Relaxed structures from a DFT study of Co on Mg's site in MgZn3Se4 (P-43m)

They can include metastable forms and reference structures, such as a clean host or a free molecule. Learned potentials proposed many of the starting structures, and made any amorphous part.

A periodic cell (CoMg5Se24Zn18, charge +1, net moment 4 μB), relaxed in DD-RSH-CAM:
48
Lattice="-5.7376 -5.7376 5.7376 -5.7376 5.7376 5.7376 -5.7376 0 -11.4751" pbc="T T T"
Se -9.997 -1.451 -7.209
Se -7.196 1.464 -7.198
Zn -8.583 -2.846 -5.756
Co -11.473 -5.736 -5.737
Mg -5.736 0.005 -5.725
Zn -8.597 2.868 -5.722
Se -10.04 -4.289 -4.326
Se -7.197 -1.459 -4.277
Se -10.009 1.458 -4.284
Zn -11.505 -2.859 -2.871
Zn -8.601 -0.005 -2.864
Zn -2.878 -0.034 -2.856
Zn -11.437 2.876 -2.885
Zn -5.735 2.859 -2.862
Se -7.214 -4.285 -1.489
Se -10.009 -1.481 -1.471
Se -4.297 -1.465 -1.458
Se -12.927 1.484 -1.481
Se -7.199 1.458 -1.455
Se -10.014 4.295 -1.466
Se -15.775 -1.428 -1.421
Zn -8.605 -2.891 -0.004
Mg -11.469 0.003 -0.024
Mg -5.744 0.002 0.018
Zn -8.604 2.869 -0.004
Se -12.915 -1.465 1.449
Se -1.442 -1.433 1.415
Se -10.009 1.457 1.448
Se -9.996 -4.287 1.482
Se -7.199 -1.485 1.469
Se -4.285 1.481 1.474
Se -7.196 4.293 1.46
Zn -14.33 -0.035 2.849
Zn -5.7 -2.862 2.865
Zn -8.609 -0.007 2.857
Zn -2.866 0.035 2.862
Zn -11.475 2.858 2.853
Zn -5.768 2.877 2.878
Se -7.172 -4.29 4.322
Se -10.013 -1.46 4.272
Se -7.2 1.456 4.275
Mg -11.476 0.004 5.718
Mg -5.736 -0.002 5.734
Zn -8.614 2.865 5.708
Zn -8.627 -2.846 5.752
Se -7.211 -1.449 7.205
Se -10.012 1.463 7.19
Zn -8.605 0.033 8.605

A periodic cell (CoMg5Se24Zn18, net moment 3 μB), relaxed in DD-RSH-CAM:
48
Lattice="-5.7376 -5.7376 5.7376 -5.7376 5.7376 5.7376 -5.7376 0 -11.4751" pbc="T T T"
Se -7.202 1.47 -7.196
Zn -8.617 -2.879 -5.746
Mg -5.743 0.002 -5.737
Zn -8.616 2.883 -5.74
Se -10.041 -4.301 -4.308
Se -7.204 -1.467 -4.285
Se -10.014 1.464 -4.28
Zn -11.475 -2.878 -2.881
Zn -8.605 -0.003 -2.872
Zn -2.859 0 -2.861
Zn -11.473 2.886 -2.884
Se -7.199 -4.283 -1.469
Se -10.016 -1.468 -1.467
Se -4.279 -1.457 -1.462
Se -12.931 1.47 -1.472
Se -7.196 1.459 -1.462
Se -10.016 4.284 -1.462
Zn -8.605 -2.875 -0.004
Mg -11.475 0.002 -0.012
Mg -5.736 0.001 0.008
Zn -8.604 2.871 -0.004
Se -1.436 -1.426 1.432
Se -10.01 -4.283 1.462
Se -12.931 -1.458 1.456
Se -7.194 -1.469 1.462
Se -10.013 1.459 1.455
Se -4.279 1.47 1.466
Se -7.194 4.283 1.456
Zn -11.471 -2.87 2.867
Zn -5.732 -2.878 2.875
Zn -14.352 -0.001 2.854
Zn -8.604 -0.003 2.865
Zn -2.86 0.007 2.861
Zn -11.475 2.867 2.863
Zn -5.736 2.887 2.877
Se -7.169 -4.301 4.301
Se -10.007 -1.466 4.279
Se -4.274 -1.455 4.27
Se -7.195 1.464 4.273
Co -5.737 -5.734 5.735
Zn -8.593 -2.879 5.738
Mg -11.468 0.003 5.731
Mg -5.737 0.002 5.735
Zn -8.593 2.883 5.732
Se -7.199 -1.457 7.199
Se -10.007 1.469 7.189
Zn -8.611 0.007 8.607
Se -10.037 -1.425 10.038

A periodic cell (CoMg5Se24Zn18, charge -1, net moment 2 μB), relaxed in DD-RSH-CAM:
48
Lattice="-5.7376 -5.7376 5.7376 -5.7376 5.7376 5.7376 -5.7376 0 -11.4751" pbc="T T T"
Zn -8.595 -0.016 -8.611
Se -7.19 1.46 -7.195
Zn -8.608 2.892 -5.765
Zn -8.662 -2.914 -5.714
Mg -5.746 -0.003 -5.737
Se -10.083 -4.331 -4.334
Se -7.214 -1.466 -4.286
Se -10.018 1.488 -4.274
Zn -11.454 -2.908 -2.913
Zn -5.743 -2.86 -2.87
Zn -8.615 0.006 -2.877
Zn -11.519 2.916 -2.896
Zn -2.828 0.043 -2.825
Se -7.2 -4.279 -1.465
Se -15.72 -1.453 -1.488
Se -10.022 -1.462 -1.467
Se -4.279 -1.455 -1.466
Se -12.937 1.473 -1.467
Se -7.195 1.459 -1.457
Se -10.014 4.288 -1.465
Zn -8.609 -2.866 0
Mg -11.486 0.007 -0.016
Mg -5.73 -0.004 0.011
Zn -8.605 2.884 -0.003
Se -1.445 -1.399 1.441
Se -10.015 -4.281 1.464
Se -7.192 -1.467 1.469
Se -12.934 -1.447 1.464
Se -10.016 1.461 1.454
Se -4.276 1.46 1.459
Se -7.2 4.291 1.461
Zn -14.39 0.045 2.826
Zn -11.47 -2.858 2.866
Zn -5.765 -2.913 2.921
Zn -8.598 0.007 2.874
Zn -5.707 2.894 2.873
Se -7.146 -4.328 4.343
Se -10.006 -1.459 4.284
Se -4.287 -1.457 4.284
Se -7.199 1.487 4.276
Zn -8.564 -2.906 5.717
Mg -11.468 0.007 5.739
Mg -5.733 0.021 5.732
Co -5.694 5.624 5.687
Zn -8.583 2.915 5.777
Se -7.181 -1.454 7.181
Se -10.016 1.475 7.191
Zn -8.6 -0.001 8.591

A periodic cell (CoMg5Se24Zn18, charge -3), relaxed in DD-RSH-CAM:
48
Lattice="-5.7376 -5.7376 5.7376 -5.7376 5.7376 5.7376 -5.7376 0 -11.4751" pbc="T T T"
Se -10.02 -1.448 -7.178
Se -7.208 1.446 -7.248
Se -10.072 4.27 -7.134
Mg -5.741 0.039 -5.769
Zn -8.604 2.88 -5.785
Zn -8.638 -2.877 -5.712
Mg -11.444 0.026 -5.71
Se -12.836 4.336 -4.37
Se -10.041 -4.278 -4.279
Se -7.177 -1.451 -4.313
Se -12.903 -1.437 -4.27
Se -9.984 1.472 -4.243
Zn -11.442 -2.857 -2.88
Zn -11.528 2.906 -2.896
Zn -5.735 -2.839 -2.817
Zn -8.587 -0.046 -2.85
Zn -2.776 0.158 -2.823
Zn -5.755 2.882 -2.836
Se -7.192 -4.305 -1.454
Se -4.211 -1.423 -1.487
Se -12.979 1.463 -1.484
Se -10.044 4.276 -1.465
Se -10.038 -1.445 -1.416
Se -7.168 1.404 -1.436
Zn -8.554 -2.857 0.016
Mg -5.715 -0.067 0.002
Co -17.121 0.027 0.01
Mg -11.52 0.043 -0.014
Zn -8.551 2.895 -0.017
Se -10.036 -4.234 1.443
Se -12.934 -1.46 1.426
Se -4.255 1.397 1.444
Se -10.056 1.522 1.421
Se -7.21 -1.416 1.511
Se -7.187 4.295 1.499
Zn -2.823 -0.1 2.808
Zn -14.364 -0.006 2.839
Zn -5.764 -2.896 2.888
Zn -8.614 0.124 2.885
Zn -5.676 2.862 2.852
Se -9.999 -1.425 4.274
Se -7.155 1.508 4.325
Se -7.097 -4.247 4.415
Zn -8.6 -2.87 5.738
Mg -11.477 -0.013 5.757
Zn -8.593 2.908 5.783
Se -10.01 1.441 7.212
Zn -8.668 -0.087 8.637

A periodic cell (CoMg5Se24Zn18, charge -2, net moment 1 μB), relaxed in DD-RSH-CAM:
48
Lattice="-5.7376 -5.7376 5.7376 -5.7376 5.7376 5.7376 -5.7376 0 -11.4751" pbc="T T T"
Se -7.13 -1.381 -10.068
Zn -8.568 -0.062 -8.624
Se -10.017 -1.458 -7.18
Se -7.182 1.442 -7.208
Se -9.999 4.264 -7.2
Zn -8.585 2.877 -5.764
Zn -8.638 -2.905 -5.699
Mg -11.458 0.03 -5.736
Mg -5.734 -0.004 -5.743
Se -10.08 -4.295 -4.306
Se -7.2 -1.454 -4.288
Se -12.91 -1.44 -4.288
Se -10.014 1.501 -4.265
Zn -11.451 -2.877 -2.881
Zn -5.74 -2.858 -2.858
Zn -14.343 -0.035 -2.859
Zn -8.593 0.028 -2.868
Zn -11.518 2.928 -2.887
Zn -2.824 0.073 -2.833
Se -4.254 -1.451 -1.46
Se -12.941 1.468 -1.467
Se -9.998 4.289 -1.469
Se -7.181 -4.27 -1.432
Se -10.016 -1.441 -1.448
Se -7.176 1.469 -1.434
Co -17.127 -0.029 -0.074
Zn -8.597 -2.86 0.02
Mg -11.495 0.014 -0.002
Mg -5.715 -0.008 0.017
Zn -8.589 2.887 0.014
Se -10.029 -4.272 1.456
Se -7.178 -1.451 1.482
Se -12.95 -1.441 1.462
Se -4.248 1.44 1.463
Se -10.026 1.474 1.456
Se -7.183 4.292 1.49
Zn -14.368 0.075 2.839
Zn -11.478 -2.853 2.864
Zn -5.765 -2.903 2.915
Zn -8.596 0.033 2.878
Zn -5.697 2.872 2.865
Se -10.014 -1.437 4.296
Se -7.195 1.501 4.298
Se -7.156 -4.294 4.356
Zn -8.581 -2.877 5.729
Mg -11.465 0.015 5.773
Zn -8.576 2.928 5.798
Se -10 1.469 7.217

A periodic cell (CoMg5Se24Zn18, charge +3, net moment 2 μB), relaxed in DD-RSH-CAM:
48
Lattice="-5.7376 -5.7376 5.7376 -5.7376 5.7376 5.7376 -5.7376 0 -11.4751" pbc="T T T"
Se -7.219 1.474 -7.196
Zn -8.605 -2.886 -5.785
Mg -5.756 -0.003 -5.716
Zn -8.597 2.888 -5.715
Se -10.038 -4.312 -4.306
Se -12.923 -1.459 -4.287
Se -7.241 -1.492 -4.288
Se -10.012 1.487 -4.292
Zn -11.509 -2.897 -2.884
Zn -14.308 -0.003 -2.902
Zn -8.619 0.002 -2.883
Zn -2.895 -0.039 -2.875
Zn -11.409 2.901 -2.884
Zn -5.734 2.873 -2.85
Se -7.209 -4.274 -1.487
Se -10.014 -1.498 -1.491
Se -4.309 -1.453 -1.461
Se -12.928 1.499 -1.513
Se -7.212 1.454 -1.464
Se -10.015 4.306 -1.459
Se -15.746 -1.393 -1.443
Zn -8.611 -2.888 -0.004
Mg -11.449 0.013 -0.034
Mg -5.766 -0.006 0.03
Zn -8.599 2.882 -0.004
Se -12.911 -1.451 1.446
Se -1.466 -1.389 1.436
Se -10.011 -4.279 1.483
Se -7.207 -1.511 1.5
Se -9.99 1.459 1.459
Se -4.29 1.485 1.491
Se -7.184 4.306 1.463
Zn -11.475 2.863 2.843
Zn -5.698 -2.897 2.88
Zn -14.315 -0.037 2.866
Zn -8.594 0.003 2.88
Zn -2.899 0.008 2.893
Zn -5.769 2.896 2.874
Se -7.187 -4.318 4.319
Se -9.985 -1.476 4.291
Se -4.288 -1.458 4.281
Se -7.19 1.49 4.282
Mg -11.457 0.016 5.716
Mg -5.739 0.015 5.738
Zn -8.613 2.889 5.68
Co -5.718 5.7 5.719
Zn -8.608 -2.883 5.772
Se -9.98 1.486 7.199

A periodic cell (CoMg5Se24Zn18, charge +2, net moment 3 μB), relaxed in DD-RSH-CAM:
48
Lattice="-5.7376 -5.7376 5.7376 -5.7376 5.7376 5.7376 -5.7376 0 -11.4751" pbc="T T T"
Zn -8.602 0.044 -8.6
Se -7.21 1.487 -7.188
Zn -8.605 -2.87 -5.78
Mg -5.763 0.006 -5.731
Zn -8.613 2.88 -5.712
Se -10.058 -4.298 -4.308
Se -12.948 -1.457 -4.259
Se -7.215 -1.483 -4.28
Se -10.015 1.461 -4.275
Se -12.897 4.305 -4.298
Zn -11.489 -2.865 -2.859
Zn -8.597 -0.023 -2.863
Zn -2.873 -0.028 -2.888
Zn -11.454 2.865 -2.861
Zn -5.737 2.866 -2.868
Se -7.203 -4.28 -1.481
Se -10.009 -1.47 -1.461
Se -4.277 -1.441 -1.463
Se -12.937 1.464 -1.467
Se -7.209 1.465 -1.474
Se -10.021 4.289 -1.45
Zn -8.606 -2.891 -0.005
Mg -11.464 0.006 -0.013
Mg -5.745 0.007 0.01
Co -0.005 -0.001 -0.005
Zn -8.602 2.868 -0.004
Se -7.185 4.29 1.45
Se -10.009 -4.277 1.473
Se -7.205 -1.469 1.454
Se -12.934 -1.444 1.457
Se -9.999 1.468 1.467
Se -4.272 1.466 1.459
Zn -5.726 -2.866 2.85
Zn -14.337 -0.031 2.88
Zn -8.612 -0.02 2.858
Zn -11.468 2.864 2.863
Zn -5.742 2.87 2.855
Se -4.265 -1.456 4.249
Se -7.156 -4.295 4.303
Se -10.001 -1.474 4.274
Se -7.187 1.463 4.267
Mg -11.448 0.01 5.728
Mg -5.736 -0.026 5.736
Zn -8.595 2.876 5.694
Zn -8.605 -2.87 5.762
Se -9.997 1.491 7.187
Zn -8.605 0.038 8.591
Se -10.053 -1.422 10.042

A periodic cell (CoMg5Se24Zn18, charge +2, net moment 5 μB), relaxed in DD-RSH-CAM:
48
Lattice="-5.7376 -5.7376 5.7376 -5.7376 5.7376 5.7376 -5.7376 0 -11.4751" pbc="T T T"
Se -9.997 -1.445 -7.212
Se -7.195 1.468 -7.211
Zn -8.594 -2.854 -5.755
Co -11.472 -5.729 -5.738
Mg -5.734 0 -5.725
Zn -8.599 2.86 -5.727
Se -10.037 -4.293 -4.328
Se -7.201 -1.463 -4.277
Se -10.004 1.457 -4.289
Zn -11.498 -2.865 -2.885
Zn -14.334 0.018 -2.861
Zn -8.611 -0.004 -2.871
Zn -11.425 2.876 -2.897
Zn -5.735 2.859 -2.859
Zn -2.872 -0.023 -2.847
Se -7.213 -4.283 -1.492
Se -10.009 -1.49 -1.478
Se -4.292 -1.465 -1.451
Se -12.923 1.501 -1.486
Se -7.209 1.459 -1.457
Se -10.016 4.3 -1.479
Se -15.773 -1.415 -1.418
Zn -8.607 -2.891 -0.005
Mg -11.459 -0.001 -0.025
Mg -5.756 -0.005 0.02
Zn -8.605 2.882 -0.005
Se -12.92 -1.465 1.445
Se -1.443 -1.419 1.41
Se -9.998 -4.284 1.486
Se -7.203 -1.496 1.477
Se -9.999 1.459 1.451
Se -4.289 1.496 1.477
Se -7.194 4.295 1.475
Zn -14.337 -0.023 2.838
Zn -5.706 -2.869 2.877
Zn -8.601 -0.006 2.866
Zn -2.871 0.018 2.853
Zn -11.473 2.857 2.853
Zn -5.777 2.876 2.89
Se -7.174 -4.296 4.324
Se -10.01 -1.463 4.275
Se -7.203 1.455 4.279
Mg -11.48 0 5.72
Mg -5.736 -0.001 5.734
Zn -8.61 2.856 5.713
Zn -8.614 -2.852 5.752
Se -7.21 -1.442 7.205
Se -10.013 1.466 7.202
